Calculated properties

- ordered Ba0.5Ca0.5Hf0.5Ti0.5O3 (I-4): HSE06 calculated band gap 4.38 eV